Computed values

We ran r2SCAN, with independent particles on Hf4Pd3Se (space group Amm2) and found that its film's extinction coefficient k at 248 nm is 2.27 and its film's refractive index n at 248 nm is 2.23.
When AlCo4Cu5O10 (space group R-3m) is calculated with r2SCAN+U with the gap of HSE06, with independent particles, the film's extinction coefficient k at 248 nm is 1.63 and the film's refractive index n at 248 nm is 2.81.
We ran r2SCAN with the gap of HSE06, with independent particles on BiO2Tl (space group I-4) and found that its film's extinction coefficient k at 248 nm is 1.42 and its film's refractive index n at 248 nm is 2.60.
When AgInSeTe (space group I2_12_12_1) is calculated with r2SCAN+rVV10 with the gap of HSE06, with independent particles, the film's extinction coefficient k at 248 nm is 1.55 and the film's refractive index n at 248 nm is 2.73.
When Ba4Nb4O24Pb3Ti4 (space group R-3m) is calculated with r2SCAN, with independent particles, the film's extinction coefficient k at 248 nm is 1.53 and the film's refractive index n at 248 nm is 2.80.
When PbO (space group P4/nmm) is calculated with r2SCAN with the gap of HSE06, with independent particles, the film's extinction coefficient k at 248 nm is 2.05 and the film's refractive index n at 248 nm is 2.92.
When AuBiO2 (space group Pnma) is calculated with r2SCAN with the gap of HSE06, with independent particles, the film's extinction coefficient k at 248 nm is 1.57 and the film's refractive index n at 248 nm is 2.78.
We ran r2SCAN+rVV10, with independent particles on La3RuN5 (space group I4/mcm) and found that its film's extinction coefficient k at 248 nm is 1.55 and its film's refractive index n at 248 nm is 2.54.
We ran r2SCAN, with independent particles on MgRu3B4 (space group P63/m) and found that its film's extinction coefficient k at 248 nm is 2.50 and its film's refractive index n at 248 nm is 2.17.
When C3Nb2S2Ta2 (space group P-3m1) is calculated with r2SCAN+D4, with independent particles, the film's extinction coefficient k at 248 nm is 1.90 and the film's refractive index n at 248 nm is 2.79.
We ran r2SCAN with the gap of HSE06, with independent particles on B4TmW (space group Pbam) and found that its film's extinction coefficient k at 248 nm is 2.00 and its film's refractive index n at 248 nm is 2.66.
We ran r2SCAN with the gap of HSE06, with independent particles on baddeleyite-type niobium(V) oxynitride and found that its film's extinction coefficient k at 248 nm is 1.52 and its film's refractive index n at 248 nm is 3.04.